Computed values

At the r2SCANh level, BaLaGaTiO6 in F-43m shows an average volume per atom of 12 Å3/atom. At the hybrid DFT (HSE06) level, Cd2AsI in I-42d shows a theoretical minimum direct energy gap of 1.52 eV. According to DFT (r2SCAN), Tc3OsN2 in P6_3/mmc has a compression modulus of 383 GPa. At the Boltzmann equation in PET-MAD, on a structure that the potential relaxed and DFT didn't level, ZnMg5Sb2As2 in P3m1 (temperature: 300) shows a mean lattice thermal conductivity κ_L at 300 K (BTE, machine learning potential) of 0.88 W/m-K, a phonon thermal conductivity in the direction of highest conductivity at 300 K from Boltzmann transport calculations with an ML potential of 0.90 W/m-K, a lowest principal lattice thermal conductivity (LTC) at 300 K from a phonon BTE calculation with a machine learning potential (MLP) of 0.83 W/m-K, a max/min LTC anisotropy at 300 K (MLIP-BTE) of 1.08, an average lattice thermal conductivity without isotope scattering at 300 K from the Boltzmann transport equation with a machine-learned interatomic potential of 0.89 W/m-K and an average phonon linewidth-to-frequency ratio at 300 K from the Boltzmann transport equation with a machine-learned interatomic potential of 6.15 %. According to DFT (r2SCAN), the (021) surface of MnCoSn in Cmcm has a specific surface energy of 1.3 J m⁻². At the DFT (r2SCAN) level, the (010) surface of HfZrN in Cmmm shows a specific surface energy of 2.3 J m⁻². At the Boltzmann equation in r2SCAN level, SbAs3O6 in P2_13 (temperature: 300) (remark: relaxed again to a volume 15% smaller than its try's) shows an avg. lattice thermal conductivity (LTC) at 300 K with the r2SCAN meta-GGA of 0.38 W/m-K, a 300 K lattice thermal conductivity (LTC) in the lowest-κ direction from r2SCAN Boltzmann transport calculations of 0.38 W/m-K, a lattice thermal conductivity anisotropy ratio κ_max/κ_min at 300 K (BTE, r2SCAN) of 1.00, an average phonon broadening relative to mode frequency at 300 K from the BTE with the r2SCAN functional of 6.36 % and an off-diagonal fraction κ_OD/κ_L at 300 K (BTE, r2SCAN) of 67.95 %. At the HSE06, on the structure from r2SCAN, of the electrons alone, at long wavelengths level, MoWCuO7 in P-1 shows a refractive index (RI) of 2.185 and a linear birefringence of 0.217. According to PBEsol, with the gap widened to HSE06's, CdZn3Te4 in I-42m (carriers: electrons) has an electronic part of the relative permittivity after widening the bandgap to that of HSE06 of 7.5 and a static dielectric constant ε_0 with a scissor correction to the HSE06 gap of 10.3. At the MPB, on r2SCAN with the gap of HSE06 level, YLi3As2 in P-3m1 shows a minimum center-to-center spacing of two waveguides at a wavelength of 1310 nm of 909 nm. At the r2SCAN+U level, PtCu2Y2SrBa2O10 in C2/m (remark: without scattering by spins) shows a κ_ph,a (300 K, r2SCAN+U BTE) of 3.70 W/m-K, a κ_lat,b (300 K, BTE, r²SCAN+U) of 4.47 W/m-K, a κ_L along c at 300 K (r2SCAN+U, phonon BTE) of 3.79 W/m-K, a largest principal value of the r2SCAN+U BTE lattice thermal conductivity tensor at 300 K of 4.47 W/m-K and a directionally averaged isotopically pure lattice thermal conductivity κ_lat at 300 K from the Boltzmann transport equation with r²SCAN+U of 3.89 W/m-K. According to DFT (r2SCAN), CoFe3Y2 in R-3m has a largest site-resolved magnetic moment of 2.68 μB, a magnetization of 0.81 T, an absolute spin polarisation at the Fermi level of 16 % and a ferromagnetic stabilization energy relative to the lowest competing magnetic order of 149 meV per magnetic atom. At the r2SCAN+rVV10, for the best-conducting or the mean polarisation level, zirconium(III) nitride in P-3m1 (remark: above a zero of ε1 at 2.80 eV that is too damped to count) shows a lowest plasmon excitation energy (polarization-averaged or polarized along the best-conducting direction) of 14.39 eV. At the Boltzmann equation in PET-MAD, on a structure that the potential relaxed and DFT didn't level, WCs2O2F4 in Cm (temperature: 300) shows an average phonon linewidth-to-frequency ratio at 300 K from the Boltzmann transport equation with a machine-learned interatomic potential of 8.10 %. According to Meep, on r2SCAN with the gap of HSE06, alpha-Fe2O3 in R-3c has a wire-grid extinction ratio (ER) at λ = 193 nm of 23.0 dB and a transmittance of the wire-grid polariser at a wavelength of 193 nm of 27 %. According to derived from AMSET without the carriers' screening of phonons (r2SCAN's bands fitted to HSE06's, with spin-orbit coupling), and from the phonons' Boltzmann equation (r2SCAN), TaCuAg2Te4 in P-42m (temperature: 300) has a peak n-type ZT at 600 K with the lattice thermal conductivity scaled from 300 K of 0.67. At the BSE on r2SCAN level, MgAl8O18N2 in P-3 shows a N K-edge linear dichroism of 21.10 Mb and a Bethe-Salpeter exciton binding energy E_b of the first N 1s absorption peak of 6.0 eV. According to r2SCAN, harmonic, BaS8 in C2 (element: Ba) has a softest optical mode frequency at the Γ point (r2SCAN, negative for an unstable mode) of 51 cm⁻¹, a highest optical phonon frequency at the Gamma point calculated with r2SCAN without LO/TO splitting of 479 cm⁻¹, a r2SCAN frequency of the softest cell-doubling mode (imaginary shown as negative) of 16 cm⁻¹, a frequency of the most unstable phonon mode from r2SCAN (negative, or 0 if all modes are stable) of 0 cm⁻¹, a highest frequency in the r²SCAN phonon dispersion of 485 cm⁻¹ and a phonon DOS centroid (r2SCAN) of 206 cm⁻¹. At the DFT (r2SCAN) level, the (11-20) surface of BeGa2O4 in R-3 shows a specific surface energy of 1.4 J m⁻². At the hybrid DFT (HSE06) level, AlGaGeSiAs2 in P3m1 shows a smallest HSE06 direct gap between the first and second conduction bands near the band edge (up to 5 eV) of 0.42 eV and a HSE06 limited electron DOS mass of 1.62 mₑ. At the DFT (r2SCAN) level, Sn3AlSr2 in P3m1 shows an average volume per atom of 32 Å3/atom. At the r2SCAN+rVV10 level, Na3MgBiSe in Cc shows a G of 16 GPa and a Young modulus of 40 GPa. At the anisotropic Eliashberg theory in r2SCAN level, TiNb3 in Immm (spin-orbit: if heavy) shows an anisotropic Eliashberg T_c (r2SCAN, with any spin-orbit correction) of 19.2 K. At the r2SCAN+rVV10 level, HfBeSi in P63/mmc shows a ΔE_f of -0.7 eV atom⁻¹. At the anisotropic Eliashberg theory in PBEsol level, YLa2 in P6_3/mmc shows an anisotropic Eliashberg T_c of 9.7 K. According to DFT (r2SCAN), AlZn3Cu4 in R-3m has a net spin moment of 0.0 μ_B/atom. At the DFT (r2SCAN) level, Si3P4 in C2/m shows a ΔE_f of -0.1 eV atom⁻¹. At the r2SCAN+rVV10 level, the (201) surface of Tm3S4 in C2/m shows a specific surface energy of 0.8 J m⁻². According to r2SCAN+rVV10, the zinc silicon diarsenide (11-20) surface in R3m has a specific surface energy of 0.7 J m⁻². At the hybrid DFT (HSE06) level, Ta9Ir8AuGa2Ge7 in Imm2 shows a theoretical minimum direct energy gap of 1.61 eV. At the DFT (r2SCAN) level, Zr4N3H in R3m shows a G of 119 GPa and a Young modulus of 303 GPa. According to DFT (r2SCAN), Cs2AlTi2BO8 in Pna21 has an average volume per atom of 17 Å3/atom.